Simulation summary

indium(III) phosphide, uniaxial strain ∥ [110]: -1.2% / DFT (PBE) / computed smallest direct gap: 0.414 eV; vs experimental value: unstrained InP (zincblende, F-43m): band gap = 1.42 eV (direct)
GaAlAs2 (space group P3m1, trigonal) / GW (G₀W₀@PBE) / computed smallest direct gap: 1.488 eV